{"compound": "ScTiRu4AlSi(103) surface", "space_group": "P4/mmm", "method": "r2SCAN", "surface energy [J/m²]": 2.45}
{"compound": "Li2Zr3N4(0001) surface", "space_group": "R-3m", "method": "r2SCAN", "surface energy [J/m²]": 0.47}
{"compound": "GaAl3O6(21-1) surface", "space_group": "Pc", "method": "r2SCAN", "surface energy [J/m²]": 1.68}
{"compound": "rhodium diselenide(101) surface", "space_group": "Pnma", "method": "r2SCAN", "surface energy [J/m²]": 0.55}
{"compound": "Nb2WC3(21-30) surface", "space_group": "P-62m", "method": "r2SCAN", "surface energy [J/m²]": 2.80}
{"compound": "TlRh3O6(001) surface", "space_group": "Cmcm", "method": "r2SCAN", "surface energy [J/m²]": 0.18}
{"compound": "Hf2ZrOs3Ir3Al3(0001) surface", "space_group": "P3m1", "method": "r2SCAN", "remark": "may be polar", "surface energy [J/m²]": 2.95}
{"compound": "Cr5B4(110) surface", "space_group": "P42/mmc", "method": "r2SCAN", "surface energy [J/m²]": 2.72}
{"compound": "Ni3Al2Ge2(0001) surface", "space_group": "R-3m", "system": "no spin", "method": "PBEsol", "surface energy [J/m²]": 0.61}
{"compound": "NiIn3(11-21) surface", "space_group": "P-3m1", "system": "no spin", "method": "RPBE", "surface energy [J/m²]": 0.42}
{"compound": "Sc4Zr2SiN8(001) surface", "space_group": "C2/m", "method": "r2SCAN", "surface energy [J/m²]": 1.17}
{"compound": "MnRhPdGa", "space_group": "I-4m2", "system": "(100) surface", "method": "r2SCAN", "surface energy [J/m²]": 1.77}